According to r2SCAN, TiOF (Pmn21, #31) has an average volume per atom of 11.6 Å³ per atom.